Q: What does rev-vdW-DF2 give for Al(N(CH3)2)2 adsorbed on Al-terminated γ-TiAl(110)?
A: The shortest Al–Ti bond length between adsorbate and surface is 2.57 Å, the shortest bond from adsorbate Al to surface Al is 2.73 Å, the shortest N–Al bond length between adsorbate and surface is 2.12 Å, the intra-adsorbate Al–N bond length is 1.95 Å and the intra-adsorbate C–N bond length is 1.48 Å.

Q: What does rev-vdW-DF2 give for Al(N(CH₃)₂)(CH₃) on the Al-terminated Al₃Ti(110) surface?
A: The shortest Al–Ti bond length between adsorbate and surface is 2.72 Å, the shortest bond from adsorbate Al to surface Al is 2.82 Å, the shortest N–Al bond length between adsorbate and surface is 2.00 Å, the intra-adsorbate Al–C bond length is 1.98 Å, the intra-adsorbate Al–N bond length is 2.00 Å and the intra-adsorbate C–N bond length is 1.48 Å.